Formula  Symmetry  Case  Functional  Theoretical band gap [eV]
CoAuIn4 (11-20)  R-3m  film thickness 9.1 Å  r2SCAN  0.0